Computed values

[HSE06 on r2SCAN+rVV10 geometries] a (001) superlattice of rutile TiO2 and ZrO2, 1 and 1 cation planes in turn, stress-free, space group Cmc21 (remark: not checked against measurements): theoretical energy gap = 4.21 eV
[HSE06 on r2SCAN+rVV10 geometries] cubic rocksalt (B1) Al₀.₆₇Sc₀.₃₃N with 12.5% gadolinium substitution on the cation sublattice, stress-free, Al₂₆Sc₁₆Gd₆N₄₈ SQS supercell, one configuration (remark: this method missed its lab check; 4f levels left out): theoretical energy gap (counting any defect levels) = 1.94 eV
[PBEsol] rutile TiO₂ supercell (16 formula units) containing 1 oxygen vacancy and 2 Al substituting for Ti, lowest-energy arrangement considered, +1% biaxial epitaxial strain, (110) film, space group Cm, No. 8 (remark: not checked against measurements; the rutile cell can't hold a distortion that may lower it; for one orientation of the dopants): theoretical energy gap = 2.00 eV
[HSE06] P21/c monoclinic phase of ZrO₂ with Mg dopants at 3.12% of cation sites and charge-neutralizing O vacancies at 1.56% of sites, stress-free, Zr₃₁MgO₆₃ SQS supercell, one configuration (remark: not checked against measurements): theoretical energy gap (counting any defect levels) = 5.17 eV
[HSE06 on r2SCAN+rVV10 geometries] wurtzite GaN doped with 16.7% Lu on the cation sites, (0001) thin film, in-plane biaxial strain -2%, one Ga₄₀Lu₈N₄₈ quasirandom supercell, homogeneous ferroelectric switching along the path through the planar h-BN-like configuration: theoretical energy gap (at the transition state) = 2.96 eV
[r2SCAN+rVV10] (111)-oriented rock-salt MgO/BeO superlattice, C2/m symmetry, alternating blocks of 3 and 1 cation planes, mechanically free (remark: not checked against measurements; the rock-salt cell is probably only metastable): theoretical energy gap = 5.59 eV
[HSE06 on r2SCAN+rVV10 geometries] perovskite SrTiO₃:Zr (1 Zr_Ti per 4 f.u.), (110) epitaxial film at a biaxial misfit strain of -2%, P1 phase (remark: not checked against measurements; for one orientation of the dopants): theoretical energy gap = 3.93 eV
[PBEsol] non-polar orthorhombic (Pbcn) Hf0.5Zr0.5O2 with Ce on 6.25% of the cation sites, clamped to the polar phase's (111) plane at +3% biaxial strain, in its own lowest orientation, one quasi-random Hf15Zr15Ce2O64 cell (remark: not checked against measurements): theoretical energy gap (counting any defect levels) = 2.14 eV